Simulation summary

monoclinic La₅Ta₂O₁₂ (space group C2/m) by r²SCAN -> La–neighbour distance averaged over the 6 closest atoms 2.470 Å